Within PET-OMat-S+D3(BJ) (machine-learned potential), In4Ga2Te3Se3 (space group Cm) is found to have a bulk modulus of 27 GPa. Within DFT-HSE06, Ca4LaY3Ir4Zn4 (space group C2) is found to have a volume of 23.7 Å³/atom. The (100) surface of Ga5PSb4 (space group Imm2) (4.2 Å film) was studied in sX-LDA, where its ionization energy equals 5.48 eV. The (100) surface of SrAuP (space group Immm) (4.3 Å film) was studied in DFT-HSE06, where its calculated smallest direct gap equals 1.263 eV. ScCoCuIn(110) surface (space group F-43m) (film thickness 6.6 Å) was studied in N12, where its net moment equals 0.00 μB/atom. Within DFT-HSE06, the point defect Si_Al in CaScAu4Al2 (space group R-3m) (1 out of 8) is found to have a density of states within about 0.4 eV of the Fermi level of 0.326 states/eV per atom. Al substituting for Ni (14-fold site) in Ni2Ge (space group P63/mmc) (4.17% Al) was studied in DFT-HSE06, where its density of states within about 0.4 eV of the Fermi level equals 0.362 states/eV per atom. Within r²SCAN+SOC, the point defect B_C in V3GaC (space group Cmcm) (1 out of 6) is found to have a substitution energy of 0.93 eV. ordered Hg0.25Zn0.75Te(010) surface (space group Cm) (film thickness 8.7 Å) was studied in DFT-PBEsol, where its ionization energy equals 5.13 eV. Within PET-MAD-S 1.6 (machine-learned potential), Au2GeSb (space group Pmmn) is found to have a bulk modulus of 85 GPa. Within DFT-r2SCAN, Fe5Co6Al(001) surface (space group Immm) (film thickness 6.0 Å) is found to have a density of states within about 0.2 eV of the Fermi level of 0.521 states/eV per atom, a spin polarisation near the Fermi level of -52.24 % and a largest spin moment on one atom of 3.136 μB. Within DFT-HSE06, the (10-10) surface of AlSnO3 (space group P-31m) (8.6 Å film) is found to have a calculated smallest direct gap of 3.562 eV. MgH2OCl2 (space group Pnma) was studied in DFT-r2SCAN, where its volume equals 15.1 Å³/atom. Within DFT-r2SCAN, the point defect Pt_Ru in Ba2LaRuO6 (space group R-3) (1 out of 4) (remark: not the ground state) is found to have a net spin moment of the cell of 8 μB and a largest spin moment on one atom of 1.738 μB. Within HSEsol, BaPd5Ga2(100) surface (space group Immm) (film thickness 9.9 Å) is found to have a density of states within about 0.2 eV of the Fermi level of 0.242 states/eV per atom. The point defect V_N⁰ (next to 1 Cr and 5 Ti) in Ti4CrCN4 (space group C2/m) (30-atom supercell) was studied in DFT-PBEsol (remark: not the ground state), where its density of states within about 0.4 eV of the Fermi level equals 0.434 states/eV per atom, its spin polarisation near the Fermi level equals 0.00 %, its net spin moment of the cell equals 4.458 μB and its largest spin moment on one atom equals 1.672 μB.